Calculated properties

compound	case	functional	remark	shortest N(adsorbate)-La(surface) bond length [Å]	maximum adsorption-induced N–N bond length change [Å]
N$_2$ on hydroxylated h-La$_2$O$_3$(0001) (10.0 OH/nm²)	associative (non-dissociative) adsorption at 0.83 nm⁻²	r2SCAN+rVV10	one of several forms of this termination; the surface is metastable, as it has a lower form	3.19	0.001